When SrMgPF (Pnma) is calculated with r2SCAN, the net magnetic moment is 0.00 μB/atom.
When Ti$_8$C$_4$N$_3$ (C2/m, #12) is calculated with r2SCAN, the net magnetic moment is 0.00 μB/atom.
When YPdPt$_6$Al$_4$ (I4/mmm, #139) is calculated with r2SCAN, the net magnetic moment is 0.00 μB/atom.
When BiMnO$_3$ (P2$_1$/c, #14) is calculated with r2SCAN+U, the net magnetic moment is 0.80 μB/atom. In experiments on BiMnO3 (perovskite), the saturation moment per atom is 0.72 μB.
We ran r2SCAN on AlTa$_3$N$_6$ (Cmcm, #63) and found that its net magnetic moment is 0.00 μB/atom.
We ran HSE06 on Na2AgCr2O8 (P-1) and found that its net magnetic moment is 0.00 μB/atom.
When CuMnOSe (P-3m1) is calculated with r2SCAN+rVV10, the net magnetic moment is 0.00 μB/atom.
When Mn$_4$Fe$_{10}$O$_{21}$ (C2/c, #15) is calculated with r2SCAN+U, the net magnetic moment is 0.00 μB/atom.